First-principles data

[B2GP-PLYP-D3(BJ)//ωB97X-D3(BJ)] gaseous ReF2, name: rhenium difluoride: electronic energy of the quartet relative to the sextet = 0.43 eV